Calculated properties

| compound | theory | remark | nearest-neighbor Ge distance at the lowest-energy site [Å] | adatom height at the lowest-energy site, relative to the outermost atom of the clean surface [Å] | q_Bader at the most stable adsorption site [e] | unsigned Hirshfeld spin moment of the adatom in its ground-state adsorption site [μ_B] |
|---|---|---|---|---|---|---|
| one Ir atom adsorbed on clean p(2×2)-reconstructed Ge(100) with asymmetric dimers | r²SCAN+rVV10 | a lower site may have been missed; the adatom is metastable, as it's lower once it enters or rearranges the surface | 2.28 | 0.09 | -0.74 | 0.02 |